First-principles data

HSE06 run on Sr3AgIn in Cmcm (remark: doubtful: it includes the strain energy of another functional's geometry) finished: ΔEf = -0.27 eV per atom
r2SCAN run on orthorhombic Zn5Rh6B in No. 71 finished: ΔEf = -0.36 eV per atom
r2SCAN+D4 run on trigonal Zn2LaSrSi2 in No. 164 finished: ΔEf = -0.62 eV per atom
rev-vdW-DF2 run on trigonal VNb2TaC2 in No. 156 (remark: doubtful: it includes the strain energy of another functional's geometry) finished: ΔEf = -0.53 eV per atom
r2SCAN run on monoclinic Bi4Au3AgCs8 in No. 12 finished: ΔEf = -0.52 eV per atom
r2SCAN run on rhombohedral Pb2NaLiBr6 in No. 146 finished: ΔEf = -1.45 eV per atom
r2SCAN run on orthorhombic Li2FrP in No. 59 finished: ΔEf = -0.63 eV per atom
r2SCAN+D3(BJ) run on Ga2Te4S in C2/m finished: ΔEf = -0.20 eV per atom
PBEsol run on tetragonal Sc4CSeS2 in No. 139 finished: ΔEf = -1.58 eV per atom
rSCAN run on Tl3WO3F3 in R3 (remark: doubtful: it includes the strain energy of another functional's geometry) finished: ΔEf = -2.08 eV per atom
rev-vdW-DF2 run on triclinic PdSeICl in No. 2 finished: ΔEf = -0.44 eV per atom
PET-OMat-S (machine-learned potential) run on Ba2InTe4 in P21/m finished: ΔEf = -1.14 eV per atom